Calculated properties

Task: estimate the r²SCAN+rVV10 result for a slab model of the orthorhombic Pca21 Hf0.5Zr0.5O2 (011) surface (free-standing, 8 cation layers) (polar axis along c, alternating Hf and Zr planes, 1 NH2⁻ adsorbed on the positive surface and 1 H⁺ on the negative surface per 37 Å² cell) (remark: not checked against measurements).
Answer: effective co-ordination number of cation layer 1, counting inwards from the face with positive bound polarisation charge 5.6, effective co-ordination number of cation layer 2, counting inwards from the face with positive bound polarisation charge 6.5, effective co-ordination number of cation layer 3, counting inwards from the face with positive bound polarisation charge 6.8, effective co-ordination number of cation layer 4, counting inwards from the face with positive bound polarisation charge 6.7, effective co-ordination number of cation layer 5, counting inwards from the face with positive bound polarisation charge 6.7 and effective co-ordination number of cation layer 6, counting inwards from the face with positive bound polarisation charge 6.7

Task: estimate the r²SCAN+rVV10 result for a slab model of the orthorhombic Pca21 ZrO2 (001) surface (free-standing, 4 cation layers) (1 O²⁻ relocated to the positive face from the negative face for every 53 Å², 1 by 2 surface cell, polar direction parallel to c) (remark: not checked against measurements; it may have no barrier to the lower form; only metastable).
Answer: effective co-ordination number of cation layer 1, counting inwards from the face with positive bound polarisation charge 4.8, effective co-ordination number of cation layer 2, counting inwards from the face with positive bound polarisation charge 6.8, effective co-ordination number of cation layer 3, counting inwards from the face with positive bound polarisation charge 6.6 and effective co-ordination number of cation layer 4, counting inwards from the face with positive bound polarisation charge 5.2

Q: What does r²SCAN+rVV10 give for a free-standing HfO2 slab (parent phase: monoclinic P21/c, orientation: (-101), cation layers: 4) (nothing adsorbed on either face) (remark: not checked against measurements; the film left that phase as it relaxed, and what it became depends on the search)?
A: The layer-resolved ECoN averaged over both slab faces, cation layer 1 from the surface is 5.0 and the layer-resolved ECoN averaged over both slab faces, cation layer 2 from the surface is 7.2.